Calculated properties

Experimentally, V2O5 (Pmmn) has a bulk modulus of 50 GPa.
Task: estimate the r2SCAN+rVV10 result for beta-vanadium(V) oxide (P2₁/m).
Answer: bulk modulus K 65 GPa

Task: estimate the r2SCAN+rVV10 result for EuBeSi (P6₃/mmc).
Answer: bulk modulus K 68 GPa

Task: estimate the r2SCAN meta-GGA result for TaNiSi (Pnma).
Answer: bulk modulus K 238 GPa

Task: estimate the r2SCAN meta-GGA result for SrZnBi₂ (I4/mmm).
Answer: bulk modulus K 37 GPa

Q: What does r2SCAN meta-GGA give for LiLuS2 (C2)?
A: The bulk modulus K is 60 GPa.

Task: estimate the r2SCAN meta-GGA result for Li3Mg2Zr2B2 (P-6m2).
Answer: bulk modulus K 44 GPa

Task: estimate the r2SCAN meta-GGA result for LaNiAl₂ (Cmcm).
Answer: bulk modulus K 82 GPa

Task: estimate the DFT (PBE) result for VCr₂Si₆ (I4/mmm).
Answer: bulk modulus K 187 GPa

Task: estimate the r2SCAN meta-GGA result for MgCo₂O₄ (magnesium cobaltite) (Fd3̄m).
Answer: bulk modulus K 215 GPa

Task: estimate the r2SCAN+rVV10 result for LiEuSb (P6₃/mmc).
Answer: bulk modulus K 38 GPa

Q: What does r2SCAN meta-GGA give for PdCuAu (I4mm)?
A: The bulk modulus K is 168 GPa.

Task: estimate the DFT (PBE) result for Gd₂YbMg₂ (I4/mmm).
Answer: bulk modulus K 32 GPa